crystal & symmetry & measured & functional & effective mass of electrons [m_e] \\
\hline
TlCuFeF6 & C2 & - & r2SCAN+U & 35.00 \\
Cs$_2$SrCeO$_4$ & No. 10 & - & r2SCAN meta-GGA & 33.00 \\
Li$_4$PuO$_5$ & No. 87 & - & r2SCAN meta-GGA & 7.60 \\
tungsten(VI) oxide & No. 167 & WO3 (P21/c): electron mass = 0.9 m_e (298 K, approximate value) & r2SCAN meta-GGA & 0.31 \\
Rb3Co2H9 & P63/mmc & - & r2SCAN meta-GGA & 2.00 \\
PdAuF$_6$ & No. 2 & - & r2SCAN meta-GGA & 3.80 \\
IrK2Cl4F2 & C2/m, monoclinic & - & r2SCAN meta-GGA & 6.40 \\
RbScSe4 & P4/nbm & - & r2SCAN+rVV10 & 0.66 \\
HgPSeS$_2$ & No. 2 & - & r2SCAN+rVV10 & 0.48 \\
TlY$_2$F$_7$ & No. 65 & - & r2SCAN meta-GGA & 1.10 \\
Cu2ZnSnS4 & I-42m & - & r2SCAN meta-GGA & 0.13 \\
CaAl$_2$As$_2$O$_7$ & No. 155 & - & r2SCAN meta-GGA & 1.40 \\
CsRbGeTeS$_2$ & No. 12 & - & r2SCAN+rVV10 & 1.50 \\
Rb$_2$PtBr$_4$ & No. 139 & - & r2SCAN+rVV10 & 0.84 \\
Ca$_3$C$_3$Se & No. 187 & - & r2SCAN meta-GGA & 1.30 \\
CdSb2S3Br2 & C2/m & - & r2SCAN+rVV10 & 0.41 \\
cadmium tetraiodomercurate & No. 115 & - & r2SCAN+rVV10 & 0.29 \\
LiCuNb$_2$O$_6$ & No. 146 & - & r2SCAN meta-GGA & 1.60 \\
TlSnIF$_2$ & No. 11 & - & r2SCAN+rVV10 & 0.59 \\
SnP$_2$Se$_6$ & No. 146 & - & r2SCAN+rVV10 & 0.27 \\
SrCaMnTiO$_6$ & No. 99 & - & r2SCAN+U & 0.43 \\
cadmium sulfite & No. 14 & - & r2SCAN meta-GGA & 0.90 \\
Sn$_3$S$_2$I$_2$ & No. 12 & - & r2SCAN+rVV10 & 0.27 \\
Tl$_2$ZnGeSe$_4$ & No. 121 & - & r2SCAN+rVV10 & 0.41 \\
RbNa$_2$PO$_4$ & No. 121 & - & r2SCAN meta-GGA & 0.49 \\
Ca5NbN5 & Cm & - & r2SCAN meta-GGA & 0.73 \\
Ca$_3$Cd$_2$O$_5$ & No. 12 & - & r2SCAN meta-GGA & 0.35 \\
Dy$_3$GaS$_6$ & No. 36 & - & r2SCAN meta-GGA & 0.82 \\
HgZnGeS$_4$ & No. 82 & - & r2SCAN meta-GGA & 0.25 \\
Au$_3$PoO$_6$ & No. 12 & - & r2SCAN meta-GGA & 0.60 \\
Zn$_2$FeCr$_3$O$_8$ & No. 166 & - & r2SCAN+U & 26.00 \\
Na$_2$PuSe$_3$ & No. 12 & - & r2SCAN+rVV10 & 13.00 \\